DFT results

Within rev-vdW-DF2//r2SCAN+rVV10, the etch step (*Si)2(*SiCl)SiCl + NH3(g) → (*Si)2(*SiCl)Si(NH2) + HCl(g) (NH3 replacing Cl) on Si(100)-(2×1), with one Cl on each dimer atom (1.18 nm² cell) (remark: r2SCAN+rVV10 missed its lab check on barriers; a higher saddle may lie on the way; the saddle covers only a later part of the step; the saddle covers only part of the step) is found to have a reverse barrier from the adsorbed products of 0.18 eV.
a Si dangling bond with three Si back-bonds near the SiO₂/Si₀.₇₅Ge₀.₂₅(001) interface, the Si₀.₇₅Ge₀.₂₅ strained to Si (0.8 Å into the Si0.75Ge0.25 from interface 2, total charge 0, reaction: Si• + HF → Si-F + H) was studied in LC-ωPBE (remark: one path at one site in one model; the released atom ends up bonded, not free; the products have a lower arrangement; not checked against measurements), where its backward barrier equals 1.56 eV and its reaction energy, ΔE equals -0.27 eV.
Within RPBE//r2SCAN+rVV10, the reaction O-Hf(NEt2)3* → O-Hf(NEt2)(NEtCHMe)* + HNEt2 (hydrogen transfer between ligands; following O-H* + Hf(NEt2)4 → O-Hf(NEt2)3* + HNEt2; the grafted Hf is bonded to one O and one OH of the surface) on α-cristobalite SiO₂(101) with 4.9 Q3 silanols (single Si-OH) per nm² (periodic surface cell, 1.63 nm²) (remark: not checked against measurements; other bonds change too) is found to have a reverse barrier from the adsorbed products of 0.64 eV and a maximum uphill energy along the full pathway through desorption, from any state to any later one of 1.51 eV.
Within RPBE//r2SCAN+rVV10, the reaction HfCl3* → HfCl2* + Cl* (further dissociation; following HfCl4 → HfCl3* + Cl*; the grafted Hf is bonded to two Ge of the surface) on bare Ge(100), with buckled dimers (p(2×2)) (periodic surface cell, 1.28 nm²) (remark: not checked against measurements; other bonds change too) is found to have a reverse activation barrier Ea(rev) of 1.24 eV.
Within r2SCAN+rVV10, a C dangling bond back-bonded to three Si atoms near the interface of SiO₂ on the polar (0001) and (000-1) faces of 4H-SiC (0.8 Å into the 4H-SiC from interface 2, the C face, (000-1), of 4H-SiC against SiO2, total charge 0, reaction: C• + H2 → C-H + H) (remark: one path at one site in one model; the H2 is bound to the site; the released atom ends up bonded, not free; the same calculation in HSE06 missed its lab check) is found to have a backward barrier of 0.90 eV.
Within RPBE//r2SCAN+rVV10, the etch step (*N)3Si(NH2) + HF(g) + H2O(g) → (*N)3SiF + H2O(g) + NH3(g) (HF replacing NH2, with H2O as the proton's relay) on amorphous Si₃N₄ surface terminated with 4.3 NH₂ and 4.3 NH per nm² (reaction site: Si, initial bonds to N: 1.72, 1.75, 1.77 and 1.77 Å, bond broken: 1.72 Å, cell area: 1.16 nm²) (remark: r2SCAN+rVV10 missed its lab check on barriers; a barrierless path may exist; a higher saddle may lie on the way; its edge-sharing tetrahedra may be unusually reactive; one patch of a glass that a learned potential made; one site of one small amorphous model; the saddle covers only a later part of the step; the saddle covers only part of the step; the surface is metastable, as it has a lower form) is found to have a reverse barrier from the adsorbed products of 1.64 eV.
an oxygen vacancy close to the Si(001)–SiO₂ interface in structural model 2 (5.0 Å into the amorphous SiO2 from interface 1, total charge +1, reaction: Si-H-Si → Si-Si + H on a nearby anion) was studied in r²SCAN (remark: one path at one site in one model; the products have a lower arrangement; not checked against measurements), where its backward barrier equals 1.21 eV and its reaction energy, ΔE equals 1.23 eV.
non-defect O atom near the interface of a-InGaZnO₄ with an a-Al₂O₃ overlayer (1.2 Å into the amorphous Al2O3 from interface 1, total charge +1, reaction: O-H → H on another O, sought towards the channel's middle) was studied in HSE06 (remark: one path at one site in one model; the products have a lower arrangement; not checked against measurements), where its backward barrier equals 1.04 eV and its reaction energy, ΔE equals -0.75 eV.
The etch step CHF3(g) → CHF (on 1 O) + 2 F (each on 1 Ir) (CHF3 breaking its C-F bond) on bare IrO2(110) (1.20 nm² cell) was studied in RPBE//r2SCAN+rVV10 (remark: not checked against measurements; a lower path may exist; a structure isn't fully relaxed; its electronic state is in doubt), where its barrier height for the reverse reaction equals 2.60 eV.
Within RPBE//r2SCAN+rVV10, the etch step (*Ge)SiF3 + HF(g) → *GeH + SiF4(g) (HF breaking the last Si-Ge back bond; once the site has reacted with 2 F2) on Si0.5Ge0.5(100)-(2×1), with one F on each dimer atom (at a site where one Si atom starts bonded to F at 1.56, F at 1.59, F at 1.59, Ge at 2.36 Å, 1.22 nm² cell) (remark: r2SCAN+rVV10 missed its lab check on barriers; a higher saddle may lie on the way; one random arrangement of the alloy; other bonds change too; the saddle covers only a later part of the step; the saddle covers only part of the step) is found to have a reverse barrier from the adsorbed products of 2.17 eV.
a •N=Si2 center near the Si₃N₄ interface with polar GaN surfaces (2.7 Å into the amorphous Si3N4 from interface 1, the Ga face, (0001), of GaN against Si3N4, total charge 0, reaction: N-H + H′2 → N-H′ + HH′) was studied in HISS (remark: one path at one site in one model; the bonds that change differ from those named; an end point may not be fully relaxed; more than one step, with one saddle converged; not checked against measurements), where its backward barrier equals 1.42 eV.
Within r²SCAN, Si dangling bond with two Si and one O back bonds near the interface of Si(001) with a HfO₂/SiO₂ stack (0.5 Å into the Si from interface 4, the lower (001) face of Si against SiO2, total charge 0, reaction: among the atoms of Si-H + HF, a step that breaks Si-H, O-H and Hf-F and forms Si-F, Hf-H and H-H) (remark: one path at one site in one model; a more direct path may be much lower; not checked against measurements) is found to have a backward barrier of 2.63 eV.
Within RPBE//r2SCAN+rVV10, the etch step *HfF2 + HF(g) → *HfF2-F + H (on 1 O) (HF splitting its H-F bond; once the site has reacted with 2 HF) on bare monoclinic HfO2(001) (1.06 nm² cell) (remark: not checked against measurements; a barrierless path may exist; a higher saddle may lie on the way; a lower path may exist; the product is barely a minimum; the saddle covers only a later part of the step; the saddle covers only part of the step; the saddle may be that of another motion; the surface is metastable, as it has a lower form) is found to have a barrier height for the reverse reaction of 0.02 eV.
Within HSE06, near-interfacial V_O in an amorphous HfO₂/In₃GaZn₂O₈ bilayer, both layers amorphous (2.8 Å into the amorphous In3GaZn2O8 from interface 2, total charge +2, reaction: H in the O vacancy + H on a nearby anion → the vacancy + H2) (remark: one path at one site in one model; not checked against measurements) is found to have a backward barrier of 0.09 eV.
The reaction O-H* + O-Sn(NMe2)3* → (O)2Sn(NMe2)2* + HNMe2 (later ligand exchange; following O-H* + Sn(NMe2)4 → O-Sn(NMe2)3* + HNMe2; the grafted Sn is bonded to two O of the surface) on amorphous InGaZnO₄ with 6.9 OH/nm² (periodic surface cell, 1.16 nm²) was studied in RPBE//r2SCAN+rVV10 (remark: r2SCAN+rVV10 missed its lab check on barriers; one patch of a glass that a learned potential made; other bonds change too), where its reverse barrier from the adsorbed products equals 0.12 eV and its maximum uphill energy along the full pathway through desorption, from any state to any later one equals 1.06 eV.
The ligand transfer O* + NbCl5 → O-NbCl4* + Cl*, which hands Cl to a top In atom (originally bonded to 5 O) on pristine bixbyite In₂O₃(111) surface (1.78 nm^2 surface supercell) was studied in rev-vdW-DF2//r2SCAN+rVV10 (remark: not checked against measurements; a higher saddle may lie on the way; other bonds change too), where its barrier height for the reverse reaction equals 1.77 eV.
a regular Al-O bond near the interface of Al2O3 on Al0.25Ga0.75N(0001) (1.6 Å into the amorphous Al2O3 from interface 1, the Ga face, (0001), of Al0.25Ga0.75N against Al2O3, total charge 0, reaction: Al-O + H2 → Al-H + H-O) was studied in r²SCAN (remark: one path at one site in one model; the end is hardly a minimum; not checked against measurements), where its backward barrier equals 0.01 eV and its reaction energy, ΔE equals 0.37 eV.
Within HSE06, an N dangling bond (backed by two Ga and one Al) near the interface of Si₃N₄ on the polar faces of Al₀.₂₅Ga₀.₇₅N (1.0 Å into the Al0.25Ga0.75N from interface 2, the N face, (000-1), of Al0.25Ga0.75N against Si3N4, total charge 0, reaction: N-H + H′2 → N-H′ + HH′) (remark: one path at one site in one model; an end point may not be fully relaxed; more than one step, with one saddle converged; the path dips below its end; not checked against measurements) is found to have a backward barrier of 1.56 eV.
regular zinc-oxygen bond near the interface of amorphous HfO₂ on amorphous InGaZnO₄ (0.4 Å into the amorphous HfO2 from interface 1, total charge 0, reaction: Zn-O + H2 → Zn-H + H-O) was studied in r²SCAN (remark: one path at one site in one model; the products have a lower arrangement; not checked against measurements), where its backward barrier equals 0.38 eV.
Within RPBE, a Si dangling bond (backed by two N and one O) near the interface of Si4O5N2 on Si(001) (4.1 Å into the amorphous Si4O5N2 from interface 1, total charge 0, reaction: Si-H → bare Si + H on a nearby anion) (remark: one path at one site in one model; an end point may not be fully relaxed; more than one step, with one saddle converged; not checked against measurements) is found to have a backward barrier of 1.20 eV.
an O vacancy near the interface of amorphous Al2O3 on bixbyite In2O3(001) (0.0 Å into the amorphous Al2O3 from interface 2, total charge +1, reaction: H in the O vacancy → the vacancy + H on a nearby anion) was studied in HSE06 (remark: one path at one site in one model; the products have a lower arrangement; not checked against measurements), where its backward barrier equals 1.06 eV and its reaction energy, ΔE equals 0.83 eV.
a vacant oxygen site near the boundary between (112̄0)-oriented ZnO and its amorphous Al₂O₃ overlayer (5.5 Å into the ZnO from interface 1, total charge +1, reaction: H in the O vacancy → the vacancy + H on a nearby anion) was studied in HISS (remark: one path at one site in one model; the products have a lower arrangement; not checked against measurements), where its backward barrier equals 1.16 eV and its reaction energy, ΔE equals 1.13 eV.
The reaction GaCl3(g) + H* → GaCl2* + HCl(g) (exchange with a surface group; the molecule's Cl atom bonds to the surface group's H atom, and the rest of the molecule stays on the surface) at a surface Al atom on H-covered (0001) surface of AlN (H coverage of 3/4 monolayer, surface supercell of 1.00 nm²) was studied in r2SCAN+rVV10 (remark: not checked against measurements; other bonds change too), where its reverse barrier from the adsorbed products equals 1.33 eV.
Within rev-vdW-DF2//r2SCAN+rVV10, the etch step *Ga + *OH + HF(g) + HF(g) → *Ga-F + HF(g) + H2O(g) (HF turning OH into H2O, with a second HF as the proton's relay) on GaN(101̄0) surface with one OH on every surface Ga atom and one H on every surface N atom (supercell cross-section 0.99 nm²) (remark: not checked against measurements; a higher saddle may lie on the way; the saddle covers only a later part of the step; the saddle covers only part of the step) is found to have a reverse barrier from the adsorbed products of 0.03 eV.